crystal; symmetry; case; theory; result
ordered Mg₀.₇₅Zn₀.₂₅Te; #121; temperature: 300, grain: 20; hybrid DFT (HSE06); "HSE06 BTE lattice thermal conductivity κL in the best-conducting direction at 300 K 12.09 W/m-K; HSE06-BTE average κ_lat at 300 K with no isotope scattering 12.46 W/m-K; 4-phonon scattering normalised by total scattering for heat-transporting modes at 300 K (phonon Boltzmann equation, HSE06 hybrid DFT) 17.5 %; phonon mean free path at 50% cumulative lattice thermal conductivity at 300 K (BTE, HSE06) 243.1 nm; 300 K lattice thermal conductivity (LTC) along a from the Peierls–Boltzmann equation using HSE06 12.09 W/m-K; phononic thermal conductivity κph parallel to the crystallographic b axis at 300 K from the BTE at the HSE06 level 12.09 W/m-K"
Cs₃BAsP (001); #9; -; DFT (r2SCAN); surface energy 0.2 J/m²
GaGeS₃; #162; -; r²SCAN+rVV10; "G 19 GPa; Young's modulus 48 GPa"
Bi₄Nb₂O₁₁; #2; -; DFT (r2SCAN); heat of formation -2.0 eV per atom
Na₆Ni₃MnSb₂O₁₂; #3; -; r²SCAN+U; "G 71 GPa; Young's modulus 176 GPa"
Zr3AsTe3; R3m; -; r²SCAN+rVV10; "maximum on-site magnetic moment 0.16 μ_B; μ_0M_s 0.03 T; magnitude of the spin polarization at the Fermi level 8 %; energy of the lowest non-ferromagnetic order relative to the ferromagnetic state 5 meV per magnetic atom"
CaReN3; C2/c; -; DFT (r2SCAN); "ρ 5.75 g cm⁻³; energy relative to the most stable decomposition products -44 meV/atom; atomisation energy per atom 5.46 eV per atom"
SnClF (012); #62; -; r²SCAN+rVV10; surface energy 0.3 J/m²